First-principles data

the gas-phase ligand exchange Ir(acac)(CO)2 + Al(CH3)2Cl → IrCl(CO)2 + Al(acac)(CH3)2 (acac: acetylacetonate) was studied in transition-state theory with Eckart tunneling on ωB97M-V//ωB97X-D3(BJ) (remark: not checked against measurements; overstated, as the saddle lies below the reactants), where its log10 of the rate constant in cm³ molecule⁻¹ s⁻¹ (100 °C, high-pressure limit) equals -9.7, its log10 of the rate constant in cm³ molecule⁻¹ s⁻¹ (200 °C, high-pressure limit) equals -10.6, its log10 of the rate constant in cm³ molecule⁻¹ s⁻¹ (300 °C, high-pressure limit) equals -11.4 and its log10 of the rate constant in cm³ molecule⁻¹ s⁻¹ (400 °C, high-pressure limit) equals -12.0.
Within transition-state theory with Eckart tunneling on r2SCAN-D4//ωB97X-D3(BJ), the gas-phase reaction MoOF4 + Si(OH)(OSiH3)3 → MoO(OSi(OSiH3)3)F3 + HF (second reactant: a molecular model of a lone silanol; surface modeled: silica) (remark: not checked against measurements) is found to have a log10 of the rate constant in cm³ molecule⁻¹ s⁻¹ (100 °C, high-pressure limit) of -17.2, a log10 of the rate constant in cm³ molecule⁻¹ s⁻¹ (200 °C, high-pressure limit) of -17.0, a log10 of the rate constant in cm³ molecule⁻¹ s⁻¹ (300 °C, high-pressure limit) of -16.9 and a log10 of the rate constant in cm³ molecule⁻¹ s⁻¹ (400 °C, high-pressure limit) of -16.8.
gas-phase ligand exchange between TiI4 and Al(CH3)3 to form Ti(CH3)I3 and Al(CH3)2I was studied in transition-state theory with Eckart tunneling on ωB97M-V//ωB97X-D3(BJ) (remark: not checked against measurements; one step's saddle wasn't found in DFT; overstated, as the saddle lies below the reactants), where its log10 of the rate constant in cm³ molecule⁻¹ s⁻¹ (100 °C, high-pressure limit) equals -15.2, its log10 of the rate constant in cm³ molecule⁻¹ s⁻¹ (200 °C, high-pressure limit) equals -15.0, its log10 of the rate constant in cm³ molecule⁻¹ s⁻¹ (300 °C, high-pressure limit) equals -14.9 and its log10 of the rate constant in cm³ molecule⁻¹ s⁻¹ (400 °C, high-pressure limit) equals -14.7.
Within transition-state theory with Eckart tunneling on ωB97M-V//ωB97X-D3(BJ), the reaction of MoO2Br2 with HI to form MoO2BrI and HBr in the gas phase (remark: this method missed its lab check on rates) is found to have a log10 of the rate constant in cm³ molecule⁻¹ s⁻¹ (100 °C, high-pressure limit) of -22.6, a log10 of the rate constant in cm³ molecule⁻¹ s⁻¹ (200 °C, high-pressure limit) of -20.6, a log10 of the rate constant in cm³ molecule⁻¹ s⁻¹ (300 °C, high-pressure limit) of -19.3 and a log10 of the rate constant in cm³ molecule⁻¹ s⁻¹ (400 °C, high-pressure limit) of -18.4.
Within transition-state theory with Eckart tunneling on PBE0-D3(BJ)//ωB97X-D3(BJ), the bimolecular gas-phase abstraction step H + SiH(CH3)3 → SiH(CH2)(CH3)2 + H2 is found to have a log10 of the rate constant in cm³ molecule⁻¹ s⁻¹ (100 °C, high-pressure limit) of -13.8, a log10 of the rate constant in cm³ molecule⁻¹ s⁻¹ (200 °C, high-pressure limit) of -13.2, a log10 of the rate constant in cm³ molecule⁻¹ s⁻¹ (300 °C, high-pressure limit) of -12.7 and a log10 of the rate constant in cm³ molecule⁻¹ s⁻¹ (400 °C, high-pressure limit) of -12.3.
the gas-phase oxygen atom transfer reaction PtCl2(CO) + N2O → PtOCl2(CO) + N2 was studied in transition-state theory with Eckart tunneling on PBE0-D3(BJ)//ωB97X-D3(BJ) (remark: the same calculation in ωB97M-V missed its lab check on rates; needs a change of spin, so may be far slower; strong spin-orbit coupling is left out), where its log10 of the rate constant in cm³ molecule⁻¹ s⁻¹ (100 °C, singlet path, high-pressure limit) equals -30.2, its log10 of the rate constant in cm³ molecule⁻¹ s⁻¹ (200 °C, singlet path, high-pressure limit) equals -26.6, its log10 of the rate constant in cm³ molecule⁻¹ s⁻¹ (300 °C, singlet path, high-pressure limit) equals -24.1 and its log10 of the rate constant in cm³ molecule⁻¹ s⁻¹ (400 °C, singlet path, high-pressure limit) equals -22.4.
Within transition-state theory with Eckart tunneling on r2SCAN-D4//ωB97X-D3(BJ), the gas-phase reaction RuO4 + B(OH)(OSiH3)2 → RuO3(OB(OSiH3)2)(OH) (second reactant: a molecular model of boron's hydroxyl; surface modeled: silica) (remark: not checked against measurements) is found to have a log10 of the rate constant in cm³ molecule⁻¹ s⁻¹ (100 °C, high-pressure limit) of -28.8, a log10 of the rate constant in cm³ molecule⁻¹ s⁻¹ (200 °C, high-pressure limit) of -25.8, a log10 of the rate constant in cm³ molecule⁻¹ s⁻¹ (300 °C, high-pressure limit) of -23.9 and a log10 of the rate constant in cm³ molecule⁻¹ s⁻¹ (400 °C, high-pressure limit) of -22.5.
the gas-phase reaction SiCl(CH3)3 + Si(OH)2(OSiH3)2 → Si(CH3)3(OSi(OH)(OSiH3)2) + HCl (second reactant: a molecular model of a geminal silanol; surface modeled: silica) was studied in transition-state theory with Eckart tunneling on PW6B95-D3(BJ)//ωB97X-D3(BJ) (remark: not checked against measurements), where its log10 of the rate constant in cm³ molecule⁻¹ s⁻¹ (100 °C, high-pressure limit) equals -30.2, its log10 of the rate constant in cm³ molecule⁻¹ s⁻¹ (200 °C, high-pressure limit) equals -27.4, its log10 of the rate constant in cm³ molecule⁻¹ s⁻¹ (300 °C, high-pressure limit) equals -25.6 and its log10 of the rate constant in cm³ molecule⁻¹ s⁻¹ (400 °C, high-pressure limit) equals -24.3.
gas-phase ligand exchange between TaF5 and SiH2I2 to form TaF4I and SiH2FI was studied in transition-state theory with Eckart tunneling on CCSD(T)//ωB97X-D3(BJ) (remark: not checked against measurements; its basis overbinds saddles with such heavy atoms, so the barrier is probably too low), where its log10 of the rate constant in cm³ molecule⁻¹ s⁻¹ (100 °C, high-pressure limit) equals -21.0, its log10 of the rate constant in cm³ molecule⁻¹ s⁻¹ (200 °C, high-pressure limit) equals -19.7, its log10 of the rate constant in cm³ molecule⁻¹ s⁻¹ (300 °C, high-pressure limit) equals -18.8 and its log10 of the rate constant in cm³ molecule⁻¹ s⁻¹ (400 °C, high-pressure limit) equals -18.2.
the gas-phase addition of H2O to WO2Cl2 to form WO(OH)2Cl2 was studied in transition-state theory with Eckart tunneling on PW6B95-D3(BJ)//ωB97X-D3(BJ) (remark: not checked against measurements; may be far slower at low pressure), where its log10 of the rate constant in cm³ molecule⁻¹ s⁻¹ (100 °C, high-pressure limit) equals -20.2, its log10 of the rate constant in cm³ molecule⁻¹ s⁻¹ (200 °C, high-pressure limit) equals -19.0, its log10 of the rate constant in cm³ molecule⁻¹ s⁻¹ (300 °C, high-pressure limit) equals -18.1 and its log10 of the rate constant in cm³ molecule⁻¹ s⁻¹ (400 °C, high-pressure limit) equals -17.4.
Within transition-state theory with Eckart tunneling on PBE0-D3(BJ)//ωB97X-D3(BJ), the bimolecular gas-phase abstraction step H + SiH2I2 → SiHI2 + H2 is found to have a log10 of the rate constant in cm³ molecule⁻¹ s⁻¹ (100 °C, high-pressure limit) of -10.2, a log10 of the rate constant in cm³ molecule⁻¹ s⁻¹ (200 °C, high-pressure limit) of -10.1, a log10 of the rate constant in cm³ molecule⁻¹ s⁻¹ (300 °C, high-pressure limit) of -10.0 and a log10 of the rate constant in cm³ molecule⁻¹ s⁻¹ (400 °C, high-pressure limit) of -10.0.
Within transition-state theory with Eckart tunneling on PW6B95-D3(BJ)//ωB97X-D3(BJ), the gas-phase addition MoOF4 + SiH4 → Mo(SiH3)(OH)F4 (remark: not checked against measurements; may be far slower at low pressure) is found to have a log10 of the rate constant in cm³ molecule⁻¹ s⁻¹ (100 °C, high-pressure limit) of -43.4, a log10 of the rate constant in cm³ molecule⁻¹ s⁻¹ (200 °C, high-pressure limit) of -37.0, a log10 of the rate constant in cm³ molecule⁻¹ s⁻¹ (300 °C, high-pressure limit) of -32.8 and a log10 of the rate constant in cm³ molecule⁻¹ s⁻¹ (400 °C, high-pressure limit) of -29.7.
Within transition-state theory with Eckart tunneling on PBE0-D3(BJ)//ωB97X-D3(BJ), the gas-phase reaction HfCp2Cl2 + cyclo[CH2SiH2CH2SiH2] → Hf(CH2SiH2CH2SiH2Cl)Cp2Cl (second reactant: a molecular model of a carbosilane ring of two Si; surface modeled: a low-k organosilicate) (remark: not checked against measurements; another of the model's groups binds in the highest saddle, which may lie too low) is found to have a log10 of the rate constant in cm³ molecule⁻¹ s⁻¹ (100 °C, high-pressure limit) of -38.4, a log10 of the rate constant in cm³ molecule⁻¹ s⁻¹ (200 °C, high-pressure limit) of -33.7, a log10 of the rate constant in cm³ molecule⁻¹ s⁻¹ (300 °C, high-pressure limit) of -30.6 and a log10 of the rate constant in cm³ molecule⁻¹ s⁻¹ (400 °C, high-pressure limit) of -28.4.
Within transition-state theory with Eckart tunneling on PW6B95-D3(BJ)//ωB97X-D3(BJ), the gas-phase protolysis Ti(N(CH3)2)4 + NH3 → Ti(N(CH3)2)3(NH2) + HN(CH3)2 (remark: the same calculation in ωB97M-V missed its lab check on rates) is found to have a log10 of the rate constant in cm³ molecule⁻¹ s⁻¹ (100 °C, high-pressure limit) of -22.0, a log10 of the rate constant in cm³ molecule⁻¹ s⁻¹ (200 °C, high-pressure limit) of -20.4, a log10 of the rate constant in cm³ molecule⁻¹ s⁻¹ (300 °C, high-pressure limit) of -19.2 and a log10 of the rate constant in cm³ molecule⁻¹ s⁻¹ (400 °C, high-pressure limit) of -18.4.
the gas-phase reaction H2O + cyclo[OSiH2OSiH2] → HOSiH2OSiH2OH (second reactant: a molecular model of a siloxane ring of two Si; surface modeled: silica) was studied in transition-state theory with Eckart tunneling on ωB97M-V//ωB97X-D3(BJ) (remark: not checked against measurements), where its log10 of the rate constant in cm³ molecule⁻¹ s⁻¹ (100 °C, high-pressure limit) equals -19.5, its log10 of the rate constant in cm³ molecule⁻¹ s⁻¹ (200 °C, high-pressure limit) equals -18.1, its log10 of the rate constant in cm³ molecule⁻¹ s⁻¹ (300 °C, high-pressure limit) equals -17.2 and its log10 of the rate constant in cm³ molecule⁻¹ s⁻¹ (400 °C, high-pressure limit) equals -16.5.
Within transition-state theory with Eckart tunneling on PBE0-D3(BJ)//ωB97X-D3(BJ), the gas-phase insertion reaction of SiF2 with SiH2Cl2 giving SiH2ClSiClF2 (remark: the same calculation in ωB97M-V missed its lab check on rates; may be far slower at low pressure) is found to have a log10 of the rate constant in cm³ molecule⁻¹ s⁻¹ (100 °C, high-pressure limit) of -19.9, a log10 of the rate constant in cm³ molecule⁻¹ s⁻¹ (200 °C, high-pressure limit) of -18.8, a log10 of the rate constant in cm³ molecule⁻¹ s⁻¹ (300 °C, high-pressure limit) of -18.0 and a log10 of the rate constant in cm³ molecule⁻¹ s⁻¹ (400 °C, high-pressure limit) of -17.4.
Within transition-state theory with Eckart tunneling on ωB97M-V//ωB97X-D3(BJ), the gas-phase ligand exchange Mo(CH2CHCH2)Cp(CO)2 + AlH3 → MoH(CH2CHCH2)(CO)2 + AlH2Cp (remark: not checked against measurements; in ωB97M-V at 300 °C it's limited by the products' separation, so only an upper bound) is found to have a log10 of the rate constant in cm³ molecule⁻¹ s⁻¹ (100 °C, high-pressure limit) of -35.1, a log10 of the rate constant in cm³ molecule⁻¹ s⁻¹ (200 °C, high-pressure limit) of -28.9, a log10 of the rate constant in cm³ molecule⁻¹ s⁻¹ (300 °C, high-pressure limit) of -24.9 and a log10 of the rate constant in cm³ molecule⁻¹ s⁻¹ (400 °C, high-pressure limit) of -22.1.
the gas-phase ligand exchange Pt(CH3)2(cod) + AlH3 → PtH(CH3)(cod) + AlH2(CH3) (cod: 1,5-cyclooctadiene) was studied in transition-state theory with Eckart tunneling on r2SCAN-D4//ωB97X-D3(BJ) (remark: not checked against measurements; one step's saddle wasn't found in DFT; overstated, as the saddle lies below the reactants), where its log10 of the rate constant in cm³ molecule⁻¹ s⁻¹ (100 °C, high-pressure limit) equals -9.4, its log10 of the rate constant in cm³ molecule⁻¹ s⁻¹ (200 °C, high-pressure limit) equals -9.4, its log10 of the rate constant in cm³ molecule⁻¹ s⁻¹ (300 °C, high-pressure limit) equals -9.7 and its log10 of the rate constant in cm³ molecule⁻¹ s⁻¹ (400 °C, high-pressure limit) equals -10.2.
Within transition-state theory with Eckart tunneling on CCSD(T)//ωB97X-D3(BJ), the gas-phase reaction NH3 + Si(OH)(OSiH3)3 → H2O + Si(NH2)(OSiH3)3 (second reactant: a molecular model of a lone silanol; surface modeled: silica) (remark: not checked against measurements) is found to have a log10 of the rate constant in cm³ molecule⁻¹ s⁻¹ (100 °C, high-pressure limit) of -35.5, a log10 of the rate constant in cm³ molecule⁻¹ s⁻¹ (200 °C, high-pressure limit) of -31.2, a log10 of the rate constant in cm³ molecule⁻¹ s⁻¹ (300 °C, high-pressure limit) of -28.3 and a log10 of the rate constant in cm³ molecule⁻¹ s⁻¹ (400 °C, high-pressure limit) of -26.3.
the gas-phase ligand exchange Mo(CH2CHCH2)Cp(CO)2 + AlCl3 → MoCpCl(CO)2 + Al(CH2CHCH2)Cl2 was studied in transition-state theory with Eckart tunneling on PBE0-D3(BJ)//ωB97X-D3(BJ) (remark: not checked against measurements; in ωB97M-V at 300 °C it's limited by the products' separation, so only an upper bound), where its log10 of the rate constant in cm³ molecule⁻¹ s⁻¹ (100 °C, high-pressure limit) equals -29.1, its log10 of the rate constant in cm³ molecule⁻¹ s⁻¹ (200 °C, high-pressure limit) equals -24.5, its log10 of the rate constant in cm³ molecule⁻¹ s⁻¹ (300 °C, high-pressure limit) equals -21.5 and its log10 of the rate constant in cm³ molecule⁻¹ s⁻¹ (400 °C, high-pressure limit) equals -19.3.
Within transition-state theory with Eckart tunneling on r2SCAN-D4//ωB97X-D3(BJ), the gas-phase ligand exchange WH2Cp2 + Zn(C2H5)2 → WH(C2H5)Cp2 + ZnH(C2H5) (remark: not checked against measurements; part of the path wasn't followed, so the barrier may be higher) is found to have a log10 of the rate constant in cm³ molecule⁻¹ s⁻¹ (100 °C, high-pressure limit) of -32.0, a log10 of the rate constant in cm³ molecule⁻¹ s⁻¹ (200 °C, high-pressure limit) of -28.7, a log10 of the rate constant in cm³ molecule⁻¹ s⁻¹ (300 °C, high-pressure limit) of -26.4 and a log10 of the rate constant in cm³ molecule⁻¹ s⁻¹ (400 °C, high-pressure limit) of -24.9.
the silyl-transfer reaction Rh(CH2CHCH2)3 + SiH4 → Rh(CH2CHCH2)2(SiH3) + CH3CHCH2 in the gas phase was studied in transition-state theory with Eckart tunneling on r2SCAN-D4//ωB97X-D3(BJ) (remark: not checked against measurements; part of the path wasn't followed, so the barrier may be higher), where its log10 of the rate constant in cm³ molecule⁻¹ s⁻¹ (100 °C, high-pressure limit) equals -21.1, its log10 of the rate constant in cm³ molecule⁻¹ s⁻¹ (200 °C, high-pressure limit) equals -19.5, its log10 of the rate constant in cm³ molecule⁻¹ s⁻¹ (300 °C, high-pressure limit) equals -18.4 and its log10 of the rate constant in cm³ molecule⁻¹ s⁻¹ (400 °C, high-pressure limit) equals -17.6.
the gas-phase reaction HN(CH3)2 + cyclo[NHSiH2NHSiH2] → CH3N(CH3)SiH2NHSiH2NH2 (second reactant: a molecular model of a silazane ring of two Si; surface modeled: silicon nitride) was studied in transition-state theory with Eckart tunneling on r2SCAN-D4//ωB97X-D3(BJ) (remark: not checked against measurements; a structure keeps a stray imaginary mode), where its log10 of the rate constant in cm³ molecule⁻¹ s⁻¹ (100 °C, high-pressure limit) equals -18.2, its log10 of the rate constant in cm³ molecule⁻¹ s⁻¹ (200 °C, high-pressure limit) equals -17.4, its log10 of the rate constant in cm³ molecule⁻¹ s⁻¹ (300 °C, high-pressure limit) equals -16.9 and its log10 of the rate constant in cm³ molecule⁻¹ s⁻¹ (400 °C, high-pressure limit) equals -16.5.
the silyl-transfer reaction Zn(CH3)2 + SiH4 → Zn(SiH3)(CH3) + CH4 in the gas phase was studied in transition-state theory with Eckart tunneling on CCSD(T)//ωB97X-D3(BJ) (remark: not checked against measurements; its basis overbinds saddles with such heavy atoms, so the barrier is probably too low), where its log10 of the rate constant in cm³ molecule⁻¹ s⁻¹ (100 °C, high-pressure limit) equals -36.7, its log10 of the rate constant in cm³ molecule⁻¹ s⁻¹ (200 °C, high-pressure limit) equals -31.6, its log10 of the rate constant in cm³ molecule⁻¹ s⁻¹ (300 °C, high-pressure limit) equals -28.1 and its log10 of the rate constant in cm³ molecule⁻¹ s⁻¹ (400 °C, high-pressure limit) equals -25.6.